YSc3In2N6 in P2/m, neutral Sc vacancy (site 1 of 2), 24-atom cell
functional: DFT (r2SCAN)
net spin magnetisation per cell: 3.002 μB
maximum spin magnetic moment on a single atom: 0.342 μB

intermetallic Rh2Ni (010) surface in Pmmn, film thickness 9.2 Å
functional: MACE-MPA-0 (machine-learned potential)
surface formation energy: 2.3 J/m2

Y6RuSb2 (yttrium ruthenium antimonide) in P-62m, (10-10) face, film thickness 21.1 Å
functional: HSE12s
computed energy gap: 0.0 eV

Ba2SrReO6 in C2/m, (010) surface, 11.9 Å film
functional: HSE03
WF: 2.5 eV

Y2Sc5InN8 (yttrium scandium indium nitride) in R3m, nitrogen-site phosphorus (site 3 of 8), on 1 of 24 sublattice sites
functional: DFT (r2SCAN)
length of lattice vector a: 3.297 angstrom
unit cell dimension c: 64.37 angstrom
average nearest-neighbor distance at the 6-coordinate dopant site: 2.557 angstrom
ΔV/V (per-atom volumes): 2.300 %

intermetallic ScHfPd6 in P4/mmm, palladium-site nickel (next to 4 Hf and 8 Pd), on 1 of 24 sublattice sites
functional: DFT (r2SCAN)
remark: doubtful: the average over energy may be far from the value at the Fermi level itself, and can even change the other way
near-Fermi-level density of states (DOS, window half-width ≈ 0.4 eV): 0.347 states/eV per atom

HfTiB4 (hafnium titanium boride) in I-4m2, (100) face, film thickness 9.5 Å
functional: SCAN
remark: doubtful: it includes the strain energy of another functional's geometry
surface formation energy: 3.8 J/m2

Zr2PtGe2 (zirconium platinum germanide) in P4/mbm
functional: PET-OMat-S (machine-learned potential)
formation energy: -0.8 eV/atom

Ti2ZrMoTe8 (titanium zirconium molybdenum telluride) in P2/m, sheet, 2-layer
functional: HISS
remark: not the ground state; doubtful: this k-mesh is coarse for a metal
WF: 5.2 eV

radium oxide in Fm-3m, radium-site lanthanum, on 1 of 16 sublattice sites
functional: DFT (r2SCAN)
length of lattice vector a: 5.688 angstrom
average nearest-neighbor distance at the 6-coordinate dopant site: 2.531 angstrom
ΔV/V (per-atom volumes): -2.263 %

intermetallic W3Mo2 (0001) surface in R-3m, film thickness 13.6 Å
functional: DFT (PBEsol)
near-Fermi-level density of states (DOS, window half-width ≈ 0.2 eV): 0.615 states/eV per atom

CsKIn2I4 (cesium potassium indium iodide) in P2/m
functional: hybrid DFT (HSE06)
computed max. energy gap near EF: 2.979 eV
computed ε(lowest unoccupied) − ε(highest occupied): 2.979 eV

Al3Ga4P3As4 in R3m
functional: DFT (PBEsol)
formation energy: -0.4 eV/atom

MnFe2Si (manganese iron silicide) in Fm-3m, manganese-site zinc, 25% Zn substitution
functional: PBEsol+SOC
near-Fermi-level density of states (DOS, window half-width ≈ 0.4 eV): 0.718 states/eV per atom
net spin magnetisation per cell: 7.014 μB
maximum spin magnetic moment on a single atom: 2.254 μB
maximum magnitude of the site-projected orbital moment: 0.008 μB

YRuP in P-62m
functional: r2SCAN+rVV10
near-Fermi-level density of states (DOS, window half-width ≈ 0.4 eV): 0.298 states/eV per atom

ZrHfS2Se2 in P3m1, sulfur-site bromine (site 3 of 4), on 1 of 12 sublattice sites
functional: PBEsol0
computed ε(lowest unoccupied) − ε(highest occupied): 0.000 eV